Computed values

InAl6 [C2/m], (100) surface, 4.7 Å film | PBEsol | average nearest-neighbour interatomic distance 2.774 Å | extent of the slab's atomic coordinates along the surface normal 4.022 Å | closest atom–atom distance 2.746 Å
Sn2Si3Ge5 [P3m1] | SevenNet-0 (machine-learned potential) | ΔHf 0.05 eV per atom
potassium manganese oxide KMnO2 [Pnma], neutral K vacancy defect (VK), supercell of 32 atoms | rSCAN | M_tot per cell 1 μB | largest atomic spin magnetic moment 3.624 μB
Pb4SSeTe2 [R3m], substitutional Cl impurity at the S site (ClS), sublattice concentration 1/4 | LDA (remark: doubtful) | substitutional energy -0.31 eV
HfCoNiSi2 [I-4m2], neutral Ni-on-Co antisite, 25-atom cell | PBE | average DOS within approximately ±0.4 eV of the Fermi level 0.603 states/eV per atom | spin polarization P close to the Fermi level -3.08 % | M_tot per cell 3.221 μB | largest atomic spin magnetic moment 0.508 μB
TiTa3Nb2N6 [Pm], neutral Nb vacancy (site 1 of 2), 24-atom cell | PBEsol (remark: doubtful: the average over energy may be far from the value at the Fermi level itself, and can even change the other way) | average DOS within approximately ±0.4 eV of the Fermi level 0.314 states/eV per atom
Mo4SeTe7 [P3m1], neutral Te vacancy (site 6 of 7), 36-atom cell, from the pure elements | SevenNet-l3i5 (machine-learned potential) (remark: doubtful: it includes the strain energy of another functional's geometry) | formation energy E_f 1.83 eV
NbSi2C3 [I-4m2], neutral Cu interstitial, 30-atom cell | PBE | average DOS within approximately ±0.4 eV of the Fermi level 0.342 states/eV per atom